DFT results

Crystal & Space group & Case & Method & Remark & Result \\
\hline
CH3CH2CH2CH* → CH3CH2CH2C* + H* on Ru(10-11) & - & - & r2SCAN+rVV10//rev-vdW-DF2 & the same calculation in rev-vdW-DF2 missed its lab check & activation barrier from the adsorbed reactant 0.16 eV \\
hexagonal La2O3 & P-3m1, no. 164 & vacancy on the oxygen sublattice paired with a vacancy on the oxygen sublattice, charge -2, spin 1, on the O site with 6 La at a mean 2.73 Å and the O site with 4 La at a mean 2.39 Å, about Cs symmetry, nucleus: La with 7 O at 2.32 to 2.74 Å, 6.64 Å from the atom with the most spin, mean of 2 alike & PBEsol on HSE06 geometries & - & net spin on the atom (in its Voronoi cell) 0.008 electrons \\